## amorphous Si3N4 with 4.3 NH2 and 4.3 NH per nm² versus amorphous SiO2 with 4.1 OH per nm², initial uptake of (1,3-cyclohexadiene)(p-cymene)ruthenium with no inhibitor, precursor at 10 Pa
transition-state theory on ωB97M-V//r2SCAN+rVV10 (no better than guessing on published processes) results
remark: r2SCAN+rVV10 missed its lab check on sticking probabilities; first steps on ideal surfaces, not a film's selectivity; one patch of a glass that a learned potential made; the limits are for a further step that takes 1 s or no time; the slab has a lower form; this approach missed its lab check on selectivity; uptake on Si3N4 may be too low; uptake on SiO2 may be too low
lower limit of log10 of the uptake rate on Si3N4 over that on SiO2 (150 °C): -19.4
lower limit of log10 of the uptake rate on Si3N4 over that on SiO2 (250 °C): -18.1
lower limit of log10 of the uptake rate on Si3N4 over that on SiO2 (350 °C): -17.1
upper limit of log10 of the uptake rate on Si3N4 over that on SiO2 (150 °C): -9.1
upper limit of log10 of the uptake rate on Si3N4 over that on SiO2 (250 °C): -4.4
upper limit of log10 of the uptake rate on Si3N4 over that on SiO2 (350 °C): -1.2